Within rev-vdW-DF2, the reaction Mo(N(CH3)2)2* → Mo(N(CH3)2)* + N(CH3)2* on Mo/Si-terminated tetragonal MoSi2(110) is found to have a Mo–N distance in the transition state, breaking bond of 3.18 angstrom, a modulus of the imaginary harmonic frequency of the transition structure on a rigid slab of 54 cm^-1, a total net Bader charge of the adsorbed species in the TS geometry of -0.76 e and a ZPE correction to Ea,fwd of -0.02 eV.

Within rev-vdW-DF2, (CH3)3CN ligand loss, Mo((CH3)3CN)2(N(CH3)2)2* → Mo((CH3)3CN)(N(CH3)2)2* + (CH3)3CN*, on the (321) surface of molybdenum carrying 9.0 preadsorbed NH per nm² (cell cross-section 1.67 nm^2) (remark: the barrier may be far too high, as the path may not begin at the reactant's lowest pose; the layer rearranges into a higher form than its reference, and a lower one may exist; the search may have missed a lower arrangement of the layer; DFT didn't follow the whole path) is found to have a Mo–N distance in the transition state, breaking bond of 2.75 angstrom, a modulus of the imaginary harmonic frequency of the transition structure on a rigid slab of 236 cm^-1, a total net Bader charge of the adsorbed species in the TS geometry of -0.80 e and a ZPE correction to Ea,fwd of -0.08 eV.

Within rev-vdW-DF2, Mo(N(CH3)2)3* dissociation to Mo(N(CH3)2)2* + N(CH3)2* on the Si termination of Mo5Si3(110) is found to have a Mo–N distance in the transition state, breaking bond of 2.68 angstrom, a modulus of the imaginary harmonic frequency of the transition structure on a rigid slab of 24 cm^-1, a total net Bader charge of the adsorbed species in the TS geometry of -0.55 e and a ZPE correction to Ea,fwd of 0.03 eV.